Simulation summary

- ScAg₂Sb (P4/mmm, no. 123), neutral Vac(Sb) center, 32-atom host supercell, chemical potentials taken from the elemental phases: r2SCAN-L (remark: doubtful: it includes the strain energy of another functional's geometry) formation enthalpy 2.30 eV
- La4SbN2 (P21/m), neutral Sb vacancy, 28-atom cell, from the pure elements: r2SCAN+SOC (remark: doubtful: it includes the strain energy of another functional's geometry) formation enthalpy 3.72 eV
- In₄N₃P (P3m1, no. 156), neutral Vac(In) center (site 2 of 4), 32-atom host supercell, chemical potentials taken from the elemental phases: SG4 (remark: doubtful: it includes the strain energy of another functional's geometry) formation enthalpy 4.76 eV
- NaCuS (P6₃/mmc, no. 194), neutral Na(Cu) center, 24-atom host supercell, chemical potentials taken from the elemental phases: HSE06 formation enthalpy 0.06 eV
- Ti5Ge3O (P63/mcm), neutral O vacancy, 36-atom cell, from the pure elements: HSE06 (remark: doubtful: it includes the strain energy of another functional's geometry) formation enthalpy 4.66 eV
- Hf₃ZrTaS₁₀ (P3m1, no. 156), neutral Vac(S) center (site 5 of 10), 45-atom host supercell, chemical potentials taken from the elemental phases: PBEsol (remark: doubtful: it includes the strain energy of another functional's geometry) formation enthalpy 3.15 eV
- Ti₂TaB₆ (P-31m, no. 162), neutral Vac(Ta) center, 54-atom host supercell, chemical potentials taken from the elemental phases: HSE06 (remark: doubtful: it includes the strain energy of another functional's geometry) formation enthalpy 3.16 eV
- Y₂Cu₃GaGe₄ (P-4m2, no. 115), neutral Y(Ge) center (site 2 of 3), 30-atom host supercell, chemical potentials taken from the elemental phases: r2SCAN formation enthalpy 1.36 eV
- Ni3CuAl2 (P4/mmm), neutral Ni vacancy (next to 8 Al and 6 Ni), 24-atom cell, from the pure elements: PBEsol formation enthalpy 1.35 eV
- YWO4 (C2/c), neutral W vacancy, 24-atom cell, from the pure elements: BLYP (remark: doubtful: it includes the strain energy of another functional's geometry) formation enthalpy 5.02 eV
- BaLaPt₈B₂ (P6/mmm, no. 191), neutral B(Pt) center (6-fold site), 36-atom host supercell, chemical potentials taken from the elemental phases: SevenNet-0 (machine-learned potential) formation enthalpy 1.20 eV
- Sc₂Bi₃SbTe₉ (P1, no. 1), neutral Vac(Bi) center (site 1 of 3), 30-atom host supercell, chemical potentials taken from the elemental phases: r2SCAN+D3(BJ) formation enthalpy 2.07 eV